## TaTiMo2P4 in Pmm2
PET-OMAD-S (machine-learned potential) results
formation energy: -0.96 eV/atom

## TiRuRh2 in #123
HSE results
formation energy: -0.60 eV/atom

## Cr2GaB in #194
GGA-PBEsol results
formation energy: -0.12 eV/atom

## Mg2CdPd3Zn2 in #71
GGA-PBEsol results
formation energy: -0.51 eV/atom

## Pt2RhCu5 in #139
HSE results
formation energy: -0.08 eV/atom

## RbKCa2As2 in #99
GGA-PBEsol results
formation energy: -0.85 eV/atom

## La2OCl in #166
MACE-MPA-0 (machine-learned potential) results
formation energy: -2.30 eV/atom

## YHfNO2 in #24
mBEEF results
formation energy: -3.10 eV/atom

## ordered Mg0.5Zn0.5Se in #156
LDA results
formation energy: -0.93 eV/atom

## NbAu in Cmme
vdW-DF3-opt1 results
formation energy: -0.14 eV/atom

## Pd5In in #65
PET-OMat-S (machine-learned potential) results
formation energy: -0.32 eV/atom

## Cs2GeCl5Br in #107
vdW-DF2 results
formation energy: -1.58 eV/atom

## ScPd2Sb in I4/mmm
GGA-PBEsol results
formation energy: -0.86 eV/atom

## YInF4 in #15
GGA-PBEsol results
formation energy: -3.25 eV/atom

## Pb2CdSn2S5 in #166
HSE results
formation energy: -0.48 eV/atom

## Ga2In2TeS3Se2 in #1
rev-vdW-DF2 results
remark: doubtful: it includes the strain energy of another functional's geometry
formation energy: -0.53 eV/atom

## chalcopyrite AgAlS2
SevenNet-l3i5 (machine-learned potential) results
formation energy: -0.77 eV/atom

## LaSeF in #166
GGA-PBEsol results
formation energy: -2.91 eV/atom

## BaCaCu4In2 in #25
r²SCAN results
formation energy: -0.19 eV/atom

## Mo2B3 in Imm2
MS0 results
formation energy: -0.26 eV/atom

## Ba2AuAs in Fm-3m
RPA@r2SCAN results
formation energy: -1.10 eV/atom

## ScHfNi in #129
HSE results
formation energy: -0.29 eV/atom

## Ca2IrCuN2 in Pmmm
WC results
remark: doubtful: it includes the strain energy of another functional's geometry
formation energy: -0.66 eV/atom

## rhombohedral ScCuO2
RPA@r2SCAN results
formation energy: -2.64 eV/atom